DFT results

AlB3O6 (P6_3/mmc)
functional: DFT-PBE
mean atomic volume: 11.7 Å³ per atom